Crystal, Symmetry, Functional, Volume [Å³/atom]
Zr4BN3, Pm-3m, r²SCAN, 13
Hf3Sn2B3, P-6m2, r²SCAN, 15
AgIn3As2S2, P-4m2, HSE06+D3, 26
CsBa4Ge5, Cmcm, r²SCAN+rVV10, 34